DFT results

LAK on r2SCAN geometries run on amorphous GaZnO_x (Ga/Zn = 1/1), O vacancy (charge +1; the missing O was bonded to 2 Ga and 1 Zn; nearest metals Ga at 1.7 Å, Ga at 2.9 Å, Zn at 3.0 Å, Ga at 3.0 Å and Ga at 3.7 Å) (remark: not checked against measurements; a learned potential made the glass; this form is never the stable one in HSE06) finished: standard deviation of the whole ESR pattern from In, Ga and H hyperfine splittings = 142.5 mT, standard deviation of the whole ESR pattern from In, Ga and H hyperfine splittings (without the nucleus that adds most) = 3.5 mT, participation ratio of the spin (as a share of a cell of about 160 atoms) = 0.020
HSE06 on r2SCAN+rVV10 geometries run on Y-doped monoclinic ZrO₂ (P21/c) with Y on 6.25% of cation sites and charge-compensating vacancies on 1.56% of O sites, -1% biaxial strain relative to the polar phase's (001) plane, lowest-energy orientation for this phase, one Zr₃₀Y₂O₆₃ SQS cell (remark: not checked against measurements) finished: calculated band gap (counting any defect levels) = 5.19 eV
r2SCAN+rVV10 run on zinc blende AlN doped with 33.3% Gd on the cation sites, fully relaxed Al₃₂Gd₁₆N₄₈ supercell, one special quasi-random structure finished: mean Bader charge of Al = 2.47 e, mean Bader charge of Gd = 1.83 e, mean Bader charge of N = -2.26 e
B3LYP-D4/C-PCM run on the third transition state in the aqueous cleavage of the Si-Ge bond of SiH2(OH)-GeH3 (a cluster model of SiGe) by water, 3 further explicit waters, in pure water, associative path; at this point: 2 H transfers finished: Si-Ge distance (bond to the leaving group) = 4.132 Å, magnitude of the imaginary frequency = 1243 cm-1
ωB97M-V//r2SCAN+rVV10 run on amorphous Si₃N₄, surface groups: 4.3 NH₂/nm² + 4.3 NH/nm², reaction Mo(CO)6 → Mo(CO)5* + CO at a full inhibitor layer of HCOOH (bound by HCOOH + NH2* → CHO2* + NH3; 4.3 per nm²), less one molecule per cell,, 1.16 nm² of surface per supercell (remark: not checked against measurements; its edge-sharing tetrahedra may be unusually reactive; one patch of a glass that a learned potential made; the slab has a lower form) finished: transition-state energy (relative to the separated reactants) = 0.65 eV, activation barrier (from the adsorbed state) = 1.37 eV, shift of the transition-state energy by the inhibitor (inhibited less uninhibited surface, each at its best site) = 0.08 eV, reaction energy (from the separated reactants to the adsorbed products) = -0.14 eV, reaction energy (from the separated reactants to the separated products) = 0.13 eV
r2SCAN+rVV10//rev-vdW-DF2 run on formation of 2 hydrogen adatoms from adsorbed H₂ on silicon-terminated tetragonal MoSi₂(112) (remark: the same calculation in rev-vdW-DF2 missed its lab check) finished: activation barrier from the adsorbed reactant = 0.66 eV, energy of the transition state relative to the gas-phase reactant = 0.61 eV
transition-state theory on optB88-vdW//r2SCAN+rVV10 run on bare TiN(100), tricarbonyl(trimethylenemethane)ruthenium adsorbed on a full inhibitor layer of trichloro(propyl)silane (bound by Si(nPr)Cl3 → SiC3H7Cl2* + Cl*; 1.7 per nm²), less one molecule per cell,, 1.78 nm² cell (remark: not checked against measurements; its electronic state is in doubt; with estimated vibrations) finished: Arrhenius activation energy of molecular desorption (250 °C) = 1.32 eV, log10 of the rate constant of molecular desorption in s⁻¹ (150 °C) = 3.6, log10 of the rate constant of molecular desorption in s⁻¹ (250 °C) = 6.6, log10 of the rate constant of molecular desorption in s⁻¹ (350 °C) = 8.7
HSE06 on r2SCAN geometries run on amorphous Ga₂O₃, O atom (bonded to 3 Ga at 1.84 to 2.15 Å), quenched structure 4, no defects (remark: such values missed their lab check; a learned potential made the glass) finished: quadrupole coupling C_Q of ¹⁷O = 4.31 MHz
LAK on r2SCAN geometries run on diamond-structure Ge (Fd-3m) in which Sn replaces 1.56% of the atoms (N_Sn = 6.8×10²⁰ cm⁻³), periodic neutral impurities, r2SCAN lattice of the undoped host, spin-orbit coupling neglected, conduction band minimum taken at the L point (remark: the same calculation in HSE06 missed its lab check) finished: calculated change in the band gap on doping (between the host-like band edges) = -0.005 eV
ωB97M-V//ωB97X-D3(BJ) run on gas-phase dissociative ionization e⁻ + In(C5Me5)Me → InMe⁺ + C5Me5 + 2 e⁻ (remark: not checked against measurements) finished: thermochemical threshold energy at 0 K = 8.34 eV
DD-PBE0 run on interstitial O in amorphous In-Ga-Zn-O with an In:Ga:Zn atomic ratio of 3:2:1, at a site where it rests at charge 0 as a peroxide ion, with O bonded to Ga at 1.91 Å, In at 2.16 Å, and O bonded to Zn at 1.98 Å, Ga at 2.01 Å (remark: a learned potential made the glass; not checked against measurements, and a related check on crystals missed; one site in one model) finished: transition level below conduction band (0/-2) = 1.24 eV, transition level above valence band (0/-2) = 2.09 eV
PBEsol + transition-state theory with r2SCAN vibrations run on W5Si3 (I4/mcm), W on Si's site paired with one Si vacancy (remark: the same calculation in r2SCAN missed its lab check on diffusion in compounds; a lower path may exist) finished: log10 of the defect's own diffusion coefficient in cm²/s at 300 °C (along c) = -33.2